compound  system  theory  result
gas-phase transition state leading from IrCl₃ and HCl to the oxidative-addition product IrHCl₄  triplet path  ωB97X-D3(BJ)  bond-breaking Cl···H distance 1.73 Å; Mayer bond order of the breaking Cl–H bond 0.33; length of the forming Ir–Cl bond 2.36 Å; MBO of the forming Ir–Cl bond 0.70; length of the forming Ir–H bond 1.62 Å; MBO of the forming Ir–H bond 0.65
the reactant complex of the gas-phase oxidative addition W(CO)5 + HCl → WHCl(CO)5  singlet  ωB97X-D3(BJ)  Cl–H distance (bond broken in the reaction) 1.29 Å; MBO of the Cl–H bond that breaks in the reaction 0.94; r(W–Cl) for the bond made in the reaction 2.64 Å; Mayer bond order of the W–Cl bond formed in the reaction 0.34; r(W–H) for the bond made in the reaction 3.21 Å; Mayer bond order of the W–H bond formed in the reaction 0.00